| formula | symmetry | theory | interband ε2 (0.5 eV) | interband ε2 (0.75 eV) | interband ε2 (1 eV) | interband ε2 (1.25 eV) | interband ε2 (1.5 eV) | interband ε2 (2 eV) |
|---|---|---|---|---|---|---|---|---|
| Ca3Bi2O | Cmcm | r²SCAN+rVV10 | 1.8 | 0.61 | 0.46 | 0.35 | 0.47 | 0.65 |